With PBEsol+SOC, we obtain for anti-NiAs-type NbN ((0001) biaxial strain, ε = +3%) a DOS near EF (about ±0.2 eV) of 0.256 states/eV per atom and a Fermi-surface average of vF of 4.563 10⁵ m/s.
Calculations on TiSiC2 [P3m1] with PBE0 yield a calculated Eg (direct) of 2.582 eV.
With TPSS, we obtain for marcasite-type RuTe2 (uniaxial strain ε = +1.2% along [100]) a ΔE vs. the undeformed cell of 1.314 meV per atom and a longitudinal stress in uniaxial tension (+) or compression (−) of 1.517 GPa.
Calculations on MnPS3 [C2/m] with rev-vdW-DF2 yield a ΔHf of -0.48 eV/atom.